Calculated properties

Q: What does one-shot HSE06 on r2SCAN+rVV10 orbitals and geometries give for a Pca2_1 ZrO2 (001) slab in vacuum (6 cation layers) (polar direction c, 27 Å² surface cell with 1 H⁺ attached to the negative face and 1 NH2⁻ to the positive face) (remark: this method missed its lab check; sensitive to the arrangement of H; the k-mesh can miss a band edge)?
A: The bulk-referenced IP on the positive side of the polarization is 6.23 eV and the depth of the bulk valence band maximum below the vacuum level of the negative polar face is 7.57 eV.

Task: estimate the one-shot HSE06 on r2SCAN+rVV10 orbitals and geometries result for an m-Hf0.5Zr0.5O2 (100) slab in vacuum (P21/c, 6 cation layers) (Hf/Zr alternating plane by plane, εxx = εyy = +1.5%, unpassivated) (remark: not checked against measurements; the k-mesh can miss a band edge).
Answer: IP (average of both sides) 8.28 eV, mean electron affinity of the two faces 3.20 eV and calculated E_gap (counting any surface states) 5.08 eV